We ran r²SCAN with HSE06 band edges on Na_Zn in cubic MgSe8Zn7 (F-43m, #216) (an ordered alloy, on the 24g site with 4 Se neighbours at a mean 2.46 Å) (remark: this method missed its lab check on levels) and found that its zero-phonon line (ZPL) for electron capture at q = 0 is 2.10 eV, its Franck-Condon shift dFC for capture of an electron by a center of charge 0 is 0.55 eV, its average phonon energy ⟨ħω⟩ for electron trapping at a defect of charge 0 is 22 meV, its lower limit of the Huang-Rhys parameter for electron capture at q = 0 is 25.4, its classical barrier for nonradiative electron capture in the 0 charge state is 1.09 eV and its emission linewidth at 300 K for electron capture by the 0 charge state is 0.41 eV. We ran r²SCAN on the Ir_Cu + H_i defect complex in cubic Cu (Fm-3m, #225) (108-site supercell, 4.00 Å apart, sharing 1 host neighbour, H beside 6 Cu) (remark: not checked against measurements) and found that its binding energy (positive for attraction) is 0.027 eV. When the band of the antisymmetric deformation of CH3 bonded to N (3 modes per cell) at the reacting site before the step O-H* + (O)2Hf(C5H5)(NMe2)* → (O)3Hf(C5H5)* + HNMe2 (earlier: HfCp(NMe2)3 binds at O-H and loses NMe2 as HNMe2, then the grafted group loses NMe2 as HNMe2 to another O-H) on a-SiO2 terminated by OH at an areal density of 4.1 nm⁻² (1.5 nm² cell) is calculated with GGA-PBEsol (remark: not checked against measurements; one small patch, and a learned potential made the glass; rough, from few k-points), the IR intensity per cell summed over both in-plane directions is 42 km/mol. We ran PBE0-D3(BJ)/SMD//B3LYP-D4 on the aqueous cleavage of the Si-H bond of Si(OH)3-H by HF2⁻ with NH4⁺ (3 further explicit waters, etchant at 1 mol/L, its parts already together, associative path) (remark: this method missed its lab check; the change with temperature is unreliable) and found that its log10 of the Eyring rate constant per bond (s⁻¹) at 80 °C and 1 M preassociated etchant is 2.9. We ran r²SCAN on O_i in a-In-Zn-O (In:Zn = 1:3) (at a site where it rests at charge 0 as a peroxide ion, with O bonded to Zn at 1.98 Å, Zn at 2.04 Å, Zn at 2.42 Å, and O bonded to Zn at 1.98 Å, Zn at 2.04 Å) (remark: a learned potential made the glass; not checked against measurements, and a related check on crystals missed; a single hole may be bound too weakly; one site in one model; includes a lasting rearrangement of the glass) and found that its charge-state transition level (-1/0) under the CBM is 0.21 eV, its charge-state transition level (-2/-1) under the CBM is 0.67 eV, its charge-state transition level (-1/0) referenced to the VBM is 0.75 eV and its charge-state transition level (-2/-1) referenced to the VBM is 0.30 eV. When a surface Ge atom (bonded to 3 Ge, and to Cl of the adsorbate; 1.7 Å below the adsorbate-free surface's top heavy atom) beside reacted HfCl4 (split into Cl3HHfO (with OH from the slab, on O) and Cl (on Ge)) on Ge(100)(2×1) with 0.5 ML OH and 0.5 ML H paired on each dimer, with OH confined to one side of the row (coverage 0.78 per nm²) is calculated with r²SCAN ΔSCF on r²SCAN+rVV10 geometries (remark: its lab check passed, but had no case like this; a 3p hole stands in for the 3d one; other products may be lower), the Ge 3d5/2 core-level binding energy (CLBE, from the surface's pre-adsorption vacuum level, aligned to one measured peak) is 34.49 eV, the binding energy offset of the germanium 3d5/2 photoemission peak from the substrate's own peak is 0.65 eV, the Ge 3d5/2 initial-state shift vs. the substrate line is 0.46 eV and the final-state term of ΔEB(Ge 3d5/2) relative to the substrate peak is 0.19 eV. We ran HSE06 on r²SCAN geometries on an In atom (bonded to 6 O; 3.64 Å from the defect) at interstitial H (charge +1; as a hydroxyl; nearest metals Ga at 2.4 Å, Zn at 2.6 Å, In at 2.7 Å, Ga at 3.2 Å and Zn at 3.3 Å) in amorphous InGaZnO4 with a low mass density of 4.75 g cm⁻³ (remark: such values missed their lab check, which had only other elements; a learned potential made the glass; includes a lasting rearrangement of the glass) and found that its C_Q(¹¹⁵In) is -202 MHz. We ran r²SCAN+rVV10 on r²SCAN geometries on an extra Fe atom in amorphous Si3N4 (mean over cells' lowest sites) (remark: not checked against measurements; a learned potential made the glass; the guest binds to a flaw of the glass in some cells; charge or spin leaves the guest in some cells; an electronic state is unsure) and found that its charge-state transition level (0/+1) referenced to the VBM is 1.51 eV and its charge-state transition level (-1/0) referenced to the VBM is 2.21 eV. When gaseous SiH2Me (name: dihydrido(methyl)silicon) is calculated with binary-encounter-Bethe (BEB) theory on G0W0 levels//ωB97X-D3(BJ) (remark: not checked against measurements), the electron energy at the ionization cross section maximum is 62 eV. When an O atom (neighbours Ga at 1.84 Å (which has 4 O), Ga at 1.89 Å (5 O), Ga at 1.97 Å (5 O); H at 2.25 Å; 2.24 Å from the defect) at interstitial H (charge -1; as H on metal; nearest metals Ga at 1.5 Å, Ga at 2.4 Å, Ga at 3.1 Å, Ga at 3.2 Å and Ga at 3.3 Å) in non-crystalline Ga2O3 is calculated with r²SCAN (remark: such values missed their lab check; a learned potential made the glass; usually not the lowest form at this charge), the ¹⁷O quadrupolar coupling constant C_Q is 4.80 MHz and the EFG tensor asymmetry is 0.51. We ran r²SCAN on cubic CaO (Fm-3m, #225) (in shear on (110) along [1-10], other stresses relaxed) and found that its shear modulus G at small strain is 86 GPa. When the B_Al-Be_Al complex in wurtzite AlN (charge -1, atom: Be with 4 N at 1.79 to 1.98 Å, part of the defect) is calculated with r²SCAN ΔSCF (remark: such values missed their lab check, which had only other elements; functionals differ on Be's initial-state shifts), the initial-state contribution to the Be 1s core-level shift relative to substitutional Be on the Al site in charge state -1 is 0.15 eV and the final-state relaxation contribution to the Be 1s BE shift (reference: Be on the Al sublattice at charge -1) is 0.00 eV.